First-principles data

PbZnTe2 (space group P3m1), sheet, 1 layer
functional: TASK
remark: doubtful
E<sub>vac</sub> − E<sub>CBM</sub>: 3.59 eV

radium cadmium phosphide RaCd<sub>2</sub>P<sub>2</sub> (space group P-3m1, no. 164), (11-20) face, 6.6 Å slab
functional: HSE06
E<sub>vac</sub> − E<sub>CBM</sub>: 3.04 eV